1. In-Ga-Zn oxide (amorphous, 2:3:1 metal atomic ratio), In atom (bonded to 6 O; 3.96 Å from the defect) at an O vacancy (charge +2; the missing O was bonded to 2 In and 2 Ga; nearest metals Ga at 2.4 Å, In at 2.5 Å, Ga at 2.6 Å, In at 2.9 Å and In at 3.6 Å): r2SCAN (remark: not checked against measurements; a learned potential made the glass; without the cell's charged background, about 0.2 eV higher per unit of positive charge; with the core hole its sign may differ) initial-state In 1s binding energy relative to the average for indium in the defect-free film 0.05 eV, initial-state In 1s core-level binding energy shift relative to the same atom in the defect-free structure 0.13 eV